DFT results

With DFT (PBEsol), we obtain for In₂S in R3̄m, rhombohedral a DOS within ~0.4 eV of EF of 0.332 states/eV per atom. Calculations on Si₈CGe₇ in Pm, monoclinic with r2SCAN meta-GGA yield a cell parameter a of 6.625 Å, a length of lattice vector b of 3.827 Å, a length of lattice vector c of 12.67 Å and a cell angle beta (conventional cell) of 99.99 °. Calculations on MgCs₄As₂ in R3̄m, rhombohedral with r2SCAN meta-GGA yield an atomic volume of 49 Å³/atom. Calculations on the (110) surface of NbFeIrAl in F-43m (6.4 Å film) with r2SCAN meta-GGA yield a workfunction of 4.6 eV. With DFT (PBEsol), we obtain for the neutral V_Au defect (next to 12 Au) in CuAu₄ in I4/mmm, tetragonal (25-atom supercell) a DOS within ~0.4 eV of EF of 0.268 states/eV per atom. Calculations on the Pb_In defect (12-fold site) in In₆Pt₄Ba in P6̄m2, hexagonal (site fraction 1/18) with TM yield a DOS within ~0.4 eV of EF of 0.365 states/eV per atom. With r2SCAN meta-GGA, we obtain for the (112̄0) RhCoLa₂O₆ surface in R3̄, rhombohedral (11.2-Å-thick slab) an average nearest-neighbour interatomic distance of 2.044 Å, an extent of the slab's atomic coordinates along the surface normal of 10.48 Å and a minimum distance between any two atoms of 1.827 Å. Calculations on FeRhCaAsP in C2, monoclinic with MS1 yield a DOS within ~0.4 eV of EF of 0.373 states/eV per atom. With r2SCAN meta-GGA, we obtain for the Ru_Si defect in K2NiF4-type Ca₂SiO₄ (site fraction 1/5) a substitutional energy of 6.3 eV. With r2SCAN meta-GGA, we obtain for the (100) Zn₃Mg₂Te₅ surface in I4̄m2, tetragonal (4.4-Å-thick slab) an ionisation energy of 5.8 eV. With r2SCAN meta-GGA, we obtain for Sn₂Ir in Fm3̄m, cubic a DOS within ~0.4 eV of EF of 0.409 states/eV per atom. Calculations on the Sn_Mo defect in MoZrHfN₃ in P6₃mc, hexagonal (site fraction 1/8) with r²SCAN+SOC (remark: doubtful: it includes the strain energy of another functional's geometry) yield a substitutional energy of 2.9 eV. With r2SCAN meta-GGA, we obtain for the neutral V_Sc defect (8-fold site) in Co₄HfSc₃ in Pmmm, orthorhombic (vs. pure elements, 32 atoms/cell) an energy of formation of 4.5 eV. With PET-MAD-S 1.6 (machine-learned potential), we obtain for the (112̄0) AlPtBa₂ surface in R3m, rhombohedral (4.4-Å-thick slab) a γ_surf of 0.5 J/m^2. With GFN1-xTB (tight binding), we obtain for the Li_Nb defect (site 1 of 2) in NbSe₂ in P6₃/mmc, hexagonal (site fraction 1/12) a DOS within ~0.4 eV of EF of 1.010 states/eV per atom. With PET-OMat-S (machine-learned potential), we obtain for the Se_S defect (next to 4 Cd) in ZnCdS₂ in Pmm2, orthorhombic (site fraction 1/12) a substitutional energy of 0.2 eV.